First-principles data

crystal	symmetry	system	functional	remark	result
hexagonal ReMoS2Se2	#187	-	DFT (PBE)	doubtful: it includes the strain energy of another functional's geometry	ΔHf -0.47 eV atom⁻¹
Lu2Co3Si5	C2/c	-	DFT (PBE)	-	volume 14.4 Å³ per atom
cubic MoSb	#221	-	vdW-DF-cx	-	DOS at EF 0.877 states/eV per atom; mean carrier speed at the Fermi energy 4.888 10⁵ m/s; GH 94.65 GPa; polycrystalline Young's modulus (Hill) 240.8 GPa; elastic constant C11 306.7 GPa; elastic constant C12 110.5 GPa
PtCoSe2	R-3m	-	DFT (PBE)	-	volume 18.4 Å³ per atom
rhombohedral Sn5C4Ge	#160	-	PET-OMAD-S (machine-learned potential)	doubtful: it includes the strain energy of another functional's geometry	ΔHf 0.73 eV atom⁻¹
hexagonal CrMo3N4	#187	-	r2SCAN+SOC	-	DOS within ~0.2 eV of EF 0.502 states/eV per atom
GeScBiTe4	I-4m2	+3% uniaxial strain along [001]	r2SCAN meta-GGA	-	strain energy 8.452 meV/atom; uniaxial normal stress (compression negative) 2.653 GPa
cubic InAl3P4	#215	under uniaxial strain of +1% in the [001] direction	PET-OMAD-S (machine-learned potential)	-	lowest optical phonon frequency at Γ (imaginary shown as negative) 83.02 cm-1
Bi3SbTe6	-	sheet, +1.6% biaxial strain in its plane	DFT (PBEsol)	doubtful	mh* (harmonic average over directions) 0.496 m0
NbOSe	-	two-dimensional (2D) nanosheet	DFT-LDA	-	DOS within ~0.2 eV of EF 1.171 states/eV per atom
orthorhombic Pd3CoGe2	#38	-	PET-OMat-S (machine-learned potential)	-	GH 36.58 GPa; polycrystalline Young's modulus (Hill) 100.3 GPa; polycrystalline Poisson's ratio ν (Hill average) 0.372; aggregate compressional wave velocity VP 4.329 km s⁻¹; transverse wave speed cT in a polycrystalline solid 1.956 km s⁻¹; Debye temperature derived from elastic moduli 265.4 K
SrLiSn	P63/mmc	+1% biaxial strain in the (0001) plane	DFT-LDA	-	strain energy 1.453 meV/atom; average in-plane stress (tensile positive) 0.931 GPa
NiAs-type TiAs	-	(0001) in-plane biaxial strain of -0.8%	PET-MAD-S 1.6 (machine-learned potential)	-	volume 17.5 Å³ per atom
tetragonal Zr2CN	#123	under uniaxial strain of +1.5% in the [001] direction	DFT (PBEsol)	-	average strain perpendicular to the loading direction -0.246 %
rhombohedral ZnPbSe2	#160	-	rev-vdW-DF2	-	ρ_calc 6.529 g cm⁻³; mean nearest-neighbour (NN) spacing 2.585 angstrom; lattice parameter a 4.077 angstrom; unit cell dimension c 22.82 angstrom; average Zn-site bond length (4 nearest neighbors) 2.500 angstrom
monoclinic FeCo	#15	-	MEAM (force field)	-	energy difference ΔE with respect to the P21/m ordered configuration 6.044 meV/atom
monoclinic ZrTi2VN4	#10	(010) in-plane biaxial strain of -1%	DFT (PBEsol)	-	calculated VBM–CBM gap 0.00 eV
TiSi2C3	P3m1	-	DFT-LDA	-	DOS within ~0.2 eV of EF 0.344 states/eV per atom
rhombohedral H2TaNbO6	#146	-	DFT (PBEsol)	doubtful: it includes the strain energy of another functional's geometry	ΔHf -2.15 eV atom⁻¹
tetragonal Au4LaRbO8	#82	-	SCAN	doubtful: it includes the strain energy of another functional's geometry	ΔHf -1.24 eV atom⁻¹
hexagonal Mg2PBr	#187	+4.5% shear, axes [1-100] and [11-20]	MACE-MPA-0+D3(BJ) (machine-learned potential)	-	strain energy -0.145 meV/atom; shearing stress (τ) -0.065 GPa
GeCTe4	Cc	-	MACE-MPA-0 (machine-learned potential)	-	lowest optical phonon frequency at Γ (imaginary shown as negative) 13.85 cm-1
Fe2PtPd	Pmmm	-	DFT (PBEsol)	-	DOS within ~0.2 eV of EF 0.643 states/eV per atom; mean carrier speed at the Fermi energy 4.472 10⁵ m/s; spin polarization near EF -46.92 %; largest local spin magnetic moment μ_spin 2.941 μ_B
cubic CuZr	#221	-	DFT-LDA	-	volume 16.3 Å³ per atom
monoclinic AlInSe2	#8	under uniaxial strain of +2% in the [100] direction	PBE+D3(BJ)	-	longest center-to-vertex distance in the In coordination polyhedron 2.780 angstrom; average strain perpendicular to the loading direction -1.579 %
monoclinic Zn3Pt4Ge3	#10	-	PET-OMAD-S (machine-learned potential)	-	ΔHf -0.41 eV atom⁻¹
monoclinic Cr3Nb2Zr3N8	#6	-	MACE-MPA-0 (machine-learned potential)	-	incompressibility 225 GPa
orthorhombic GeSi2	#44	(001) in-plane biaxial strain of +1.6%	PET-OMAD-S (machine-learned potential)	-	lowest optical phonon frequency at Γ (imaginary shown as negative) 99.95 cm-1
tetragonal NbVC2	#123	-	RPBE	-	elastic constant C13 115.8 GPa; elastic constant C33 621.7 GPa; elastic constant C44 169.3 GPa; polycrystalline Poisson's ratio ν (Hill average) 0.218; aggregate compressional wave velocity VP 9.058 km s⁻¹; transverse wave speed cT in a polycrystalline solid 5.442 km s⁻¹
rhombohedral Cr3TiO6	#146	-	LDA+U	doubtful	magnetization M 0.20 μ_B/atom
rhombohedral HfLi8O6	#148	(0001) in-plane biaxial strain of +0.8%	DFT (PBEsol)	-	strain component in the direction normal to (0001) -0.467 %
Pb2HfRuO6	P4/mmm	-	DFT (PBE)	-	volume 13.5 Å³ per atom